First-principles data

Q: What does r²SCAN+rVV10 give for cubic DyH₂(111)/cubic SrF₂(111), fit 2 (remark: this method failed a lab check: work of separation)?
A: The interface separation energy is 0.466 J/m2.

Q: What does r²SCAN+rVV10 with HSE06 band edges give for hexagonal WSe₂(0001) on an orthorhombic GeSe(100) substrate?
A: The valence band offset E_v(WSe₂) − E_v(GeSe) is -0.311 eV and the conduction band offset E_c(WSe₂) − E_c(GeSe) is -0.227 eV.